Formula, Case, Method, Remark, Result
Si₀.₅Ge₀.₅ biaxially strained to match the underlying Si(001) substrate, Ge atom (bonded to 3 Si at 2.40 to 2.69 Å and 1 Ge at 2.45 Å; 3.5 Å from the defect's centre; 4.7 Å into the Si0.5Ge0.5 from the interface) at a Ge vacancy (charge -2; 2.1 Å into the Si0.5Ge0.5 from the interface) in a stack, hybrid DFT (HSE06), one small model of the interface, IAO atomic charge of germanium in the electronic ground state -0.17 e
"chlorinated monoclinic HfO2(-111), with 2.3 terminal Cl and 6.9 bridging Cl per nm²", "recoil ejection of HfCl from the surface, kick along the outward normal to the group HfCl as a whole with ligands that it shared with its neighbours, which has 4 Hf-O, 2 Hf-Cl and 2 Cl-Hf bonds to the surface and whose Hf lies 2.16 Å below the highest atom, 1.31 nm² cell at 0 K, one trajectory after a recoil of 22.87 eV, the departing fragment being the kicked atoms with any ligands that hung on them, less any that have broken away", r²SCAN molecular dynamics, "may be off, as the trajectory didn't conserve energy well", Δz of the departing fragment at 113.14 fs 3.52 Å; Δz of the departing fragment at 149.85 fs 4.00 Å; Δz of the departing fragment at 191.74 fs 4.53 Å; Δz of the departing fragment at 234.13 fs 5.01 Å; Δz of the departing fragment at 273.16 fs 5.53 Å; Δz of the departing fragment at 316.35 fs 6.01 Å